First-principles data

bare Ru(0001), O atom (bonded to C and Si) of intact adsorbed Si(OEt)4, coverage 0.99 per nm²
functional: PBEsol ΔSCF on r2SCAN+rVV10 geometries
remark: not checked against measurements; the hole is probably overscreened in this small cell; a charge-transfer final state, so the main line may lie higher
core-level O 1s binding-energy shift (relative to O bonded to C and Si in gaseous Si(OEt)4, after adding the adsorbate-free surface's work function): 1.11 eV

In2O3 (amorphous), O atom (neighbours In at 2.12 Å (which has 6 O), In at 2.19 Å (6 O), In at 2.22 Å (6 O), In at 2.30 Å (6 O); 2.67 Å from the defect) at interstitial H (charge -1; as H on metal; nearest metals In at 1.8 Å, In at 2.0 Å, In at 2.2 Å, In at 3.0 Å and In at 3.4 Å)
functional: LAK ΔSCF on r2SCAN geometries
remark: not checked against measurements; a learned potential made the glass; usually not the lowest form at this charge; includes a lasting rearrangement of the glass; without the cell's charged background, about 0.2 eV higher per unit of positive charge
O 1s core-level shift (CLS) from the mean O binding energy in the pristine film: -0.16 eV

amorphous In-Ga oxide (In:Ga = 1:5), O atom (neighbours Ga at 1.90 Å (which has 4 O), Ga at 1.93 Å (4 O), Ga at 1.98 Å (4 O); 3.88 Å from the defect) at an O vacancy (charge +2; the missing O was bonded to 3 Ga; nearest metals Ga at 2.0 Å, Ga at 2.1 Å, Ga at 2.5 Å, In at 3.0 Å and Ga at 3.3 Å)
functional: r2SCAN ΔSCF
remark: not checked against measurements; a learned potential made the glass; without the cell's charged background, about 0.2 eV higher per unit of positive charge
O 1s core-level shift (CLS) from the mean O binding energy in the pristine film: 0.68 eV

bare InP(110) surface, O atom (bonded to P and 2 In of the surface) of reacted O3 (split into 3 × O (on In and P)), coverage 0.68 per nm²
functional: r2SCAN ΔSCF on r2SCAN+rVV10 geometries
remark: not checked against measurements; other products may be lower
O 1s XPS chemical shift referenced to the O-bonded O atom of gas-phase O3: -6.02 eV
O 1s BE shift due to initial-state effects (reference: O attached to one O in an isolated O3 molecule): -2.76 eV
ΔBE_final-state(O 1s) relative to O bonded to O in O3(g): -3.26 eV

InGaZnO4 (amorphous), O atom (neighbours Ga at 1.83 Å (which has 4 O), In at 2.12 Å (5 O), In at 2.15 Å (5 O); 4.0 Å from the defect) at an O vacancy holding one H (charge +1; as H on metal; the missing O was bonded to 3 In; nearest metals In at 2.0 Å, In at 2.1 Å, In at 2.3 Å, Zn at 3.1 Å and In at 3.1 Å)
functional: LAK ΔSCF on r2SCAN geometries
remark: not checked against measurements; a learned potential made the glass; without the cell's charged background, about 0.2 eV higher per unit of positive charge
O 1s core-level shift (CLS) from the mean O binding energy in the pristine film: -0.16 eV

amorphous In-Ga-Zn-O (In:Ga:Zn = 1:3:6), O atom (neighbours Zn at 1.90 Å (which has 4 O), Zn at 1.97 Å (4 O), Zn at 2.00 Å (4 O), Zn at 2.09 Å (5 O); 3.06 Å from the defect) at an O vacancy holding one H (charge -1; as H on metal; the missing O was bonded to 2 Ga and 2 Zn; nearest metals Ga at 1.3 Å, Zn at 1.8 Å, Zn at 2.0 Å, Zn at 3.1 Å and Ga at 3.6 Å)
functional: r2SCAN ΔSCF
remark: not checked against measurements; a learned potential made the glass; metals trap two of the electrons, and in HSE06 such forms are almost never as stable as charge +1; includes a lasting rearrangement of the glass; without the cell's charged background, about 0.2 eV higher per unit of positive charge
O 1s core-level shift (CLS) from the mean O binding energy in the pristine film: -0.18 eV

amorphous In-Ga-Zn-O (In:Ga:Zn = 3:1:2), O atom (neighbours In at 2.08 Å (which has 4 O), In at 2.17 Å (5 O), In at 2.33 Å (6 O), In at 2.35 Å (5 O); 2.71 Å from the defect) at an O vacancy holding one H (charge +1; as H on metal; the missing O was bonded to 3 In and 1 Ga; nearest metals In at 2.0 Å, In at 2.2 Å, In at 2.3 Å, Ga at 2.8 Å and Zn at 3.2 Å)
functional: LAK ΔSCF on r2SCAN geometries
remark: not checked against measurements; a learned potential made the glass; without the cell's charged background, about 0.2 eV higher per unit of positive charge
O 1s core-level shift (CLS) from the mean O binding energy in the pristine film: -0.02 eV

amorphous In-Ga-Zn-O (In:Ga:Zn = 5:1:3), O atom (of a hydroxyl; neighbours In at 2.20 Å (which has 6 O), In at 2.29 Å (5 O); H at 0.982 Å; 0.98 Å from the defect) at interstitial H (charge -1; as a hydroxyl; nearest metals In at 2.5 Å, In at 2.6 Å, In at 2.6 Å, In at 2.7 Å and Zn at 3.4 Å)
functional: LAK ΔSCF on r2SCAN geometries
remark: a learned potential made the glass; it may ionize in a larger cell; metals trap two of the electrons, and in HSE06 such forms are almost never as stable as charge +1; includes a lasting rearrangement of the glass; without the cell's charged background, about 0.2 eV higher per unit of positive charge
O 1s core-level shift (CLS) from the mean O binding energy in the pristine film: 1.05 eV

Ga2O3 (amorphous), O atom (neighbours Ga at 1.83 Å (which has 4 O), Ga at 1.92 Å (6 O), Ga at 1.97 Å (5 O); 2.5 Å from the defect) at interstitial H (charge -1; as H on metal; nearest metals Ga at 1.6 Å, Ga at 2.0 Å, Ga at 2.7 Å, Ga at 2.8 Å and Ga at 3.2 Å)
functional: HSE06 ΔSCF on r2SCAN geometries
remark: not checked against measurements; a learned potential made the glass; usually not the lowest form at this charge; without the cell's charged background, about 0.2 eV higher per unit of positive charge
O 1s core-level shift (CLS) from the mean O binding energy in the pristine film: -0.10 eV

amorphous In-Ga-Zn-O (In:Ga:Zn = 10:1:1), O atom (neighbours Ga at 1.93 Å (which has 5 O), In at 2.16 Å (4 O), In at 2.17 Å (3 O), In at 2.36 Å (6 O); 2.34 Å from the defect) at an O vacancy holding one H (charge -1; as H on metal; the missing O was bonded to 3 In; nearest metals In at 2.1 Å, In at 2.2 Å, In at 2.3 Å, In at 2.6 Å and In at 3.6 Å)
functional: HSE06 ΔSCF on r2SCAN geometries
remark: not checked against measurements; a learned potential made the glass; it may ionize in a larger cell; metals trap two of the electrons, and in HSE06 such forms are almost never as stable as charge +1; without the cell's charged background, about 0.2 eV higher per unit of positive charge
O 1s core-level shift (CLS) from the mean O binding energy in the pristine film: 0.33 eV

bare GaAs(110) surface, O atom (in O2; bonded to O, and to As and Ga of the surface) of reacted O3 (split into O2 (on As and Ga) and O (on Ga)), coverage 0.74 per nm²
functional: PBEsol ΔSCF on r2SCAN+rVV10 geometries
remark: not checked against measurements; other products may be lower; less sure, as electrons probably drifted into a level that the hole pulls down
core-level O 1s binding-energy shift (relative to O bonded to 2 O in gaseous O3): -9.70 eV

wurtzite BeO (P6_3mc, hexagonal), oxygen divacancy, charge 0, atom: O with 4 Be at 1.64 to 1.66 Å, 2.7 Å from the defect
functional: HSE06 ΔSCF on r2SCAN geometries
remark: such values missed their lab check
O 1s core-level shift (CLS) referenced to the ideal bulk crystal: -0.13 eV